DFT results

Ta4InTe4Se4 (F-43m); GGA-PBE; volume 27 Å³/atom
CrPd3Co2O6 (C2/m), (0 1 0) slab, 8.5 Å thick film; GGA-PBEsol; computed band gap 0.0 eV
TiGeSi (F222), (1 1 0) slab, 4.2 Å thick film; GGA-PBE (remark: doubtful: it includes the strain energy of another functional's geometry); surface energy 1.7 J/m2
TaNb2N3 (P-62m), neutral Ta-site vacancy, supercell of 36 atoms; GGA-PBEsol; density of states within about 0.4 eV of the Fermi level 0.216 states/eV per atom
MoSeTe (Pnma), nanosheet, N = 3 layers; r2SCAN+D3(BJ)-ATM; ionization energy 5.1 eV
Mo3Al3SiGe2 (C2); PET-OMat-S (machine-learned potential); formation energy -0.3 eV/atom
CeO2 (I41/amd), (1 0 0) slab, 8.5 Å thick film; DFT-LDA; electron affinity 3.8 eV; vs observed: CeO2 (Fm-3m): electron affinity 4 eV (from conduction band minimum versus vacuum)
AlCu (R-3m), (11-20) slab, 8.3 Å thick film; DFT-LDA; work function 4.5 eV
LaNiSi (I41md); PET-OMat-S (machine-learned potential); formation energy -0.7 eV/atom
RuNiGe2 (Pmn21); GGA-PBEsol (remark: doubtful: it includes the strain energy of another functional's geometry); formation energy -0.3 eV/atom
CdInAlO4 (R3m); SevenNet-0+D3(BJ) (machine-learned potential); volume 12 Å³/atom
Ni, (0 0 1) slab, 8.7 Å thick film; WC (remark: doubtful: it includes the strain energy of another functional's geometry); surface energy 2.6 J/m2; vs observed: Ni (Fm-3m): mean surface energy 2.3 J/m²